## oxygen vacancy in amorphous tin–zinc oxide (Sn:Zn atomic ratio 1:2)
r2SCAN results
remark: a learned potential made the glass; not checked against measurements; the RPA puts such levels lower in energy; some of its traps are shallow in r2SCAN, and may ionise in a larger cell
standard deviation of the (+2/0) charge transition level over sites: 0.42 eV
site-to-site variation (standard deviation) of the +2/0 level, after any energetically favorable hop at each charge: 0.41 eV
std. dev. over sites of the (+2/0) charge-state transition level, both charges at a fixed site: 0.27 eV

## H_O (one H on an O site) in amorphous In-W-Zn oxide with In:W:Zn = 3:1:2
r2SCAN results
remark: a learned potential made the glass; not checked against measurements; the RPA puts such levels lower in energy; single trapped electrons weren't searched, and may be lower in hybrids; at some sites another trap is over 1 eV lower
standard deviation of the (+1/-1) charge transition level over sites: 0.29 eV
site-to-site variation (standard deviation) of the +1/-1 level, after any energetically favorable hop at each charge: 0.31 eV

## an O vacancy in amorphous In-W oxide (In:W = 14:1)
DD-PBE0 results
remark: a learned potential made the glass; not checked against measurements; single trapped electrons weren't searched, and may be lower in hybrids; some of its traps are shallow in r2SCAN, and may ionise in a larger cell; leaves out sites that trap nothing; at some sites another trap is over 1 eV lower
standard deviation of the (+2/0) charge transition level over sites: 0.58 eV
site-to-site variation (standard deviation) of the +2/0 level, after any energetically favorable hop at each charge: 0.49 eV
std. dev. over sites of the (+2/0) charge-state transition level, both charges at a fixed site: 0.29 eV

## H_O (one H on an O site) in amorphous In-Sn-Zn oxide with In:Sn:Zn = 4:1:1
r2SCAN results
remark: a learned potential made the glass; not checked against measurements; the RPA puts such levels lower in energy; some of its traps are shallow in r2SCAN, and may ionise in a larger cell; leaves out sites that trap nothing; at some sites another trap is over 1 eV lower
standard deviation of the (+1/-1) charge transition level over sites: 0.37 eV
site-to-site variation (standard deviation) of the +1/-1 level, after any energetically favorable hop at each charge: 0.37 eV